First-principles data

## α-cristobalite SiO2(101) with 4.9 single silanols per nm², reaction O-Co(C5H5)* + H2O2 → O-Co(OOH)* + CpH (co-reactant's ligand exchange; following O-H* + CoCp2 → O-Co(C5H5)* + CpH; the grafted Co is bonded to one O and one OH of the surface), 1.63 nm² cell
RPBE//r²SCAN+rVV10 results
remark: not checked against measurements; the reference surface isn't in its lowest form; the reference surface relaxed to a lower form; the surface rearranged as it relaxed
adsorption energy before reaction (negative if bound): -0.62 eV
reaction energy (from the separated reactants to the separated products): 0.30 eV
reaction energy (from the separated reactants to the adsorbed products, before desorption): -0.24 eV
desorption energy of the gaseous product: 0.54 eV

## clean (001) surface of silicon with 2×1 periodicity, reaction Si3H8(g) → Si3H7* + H* (dissociative adsorption) at facing atoms of two dimer rows (bare Si and bare Si), surface cell area 2.36 nm²
rev-vdW-DF2//r²SCAN+rVV10 results
remark: not checked against measurements
adsorption energy before reaction (negative if bound): -0.73 eV
reaction energy (from the separated reactants to the product): -2.12 eV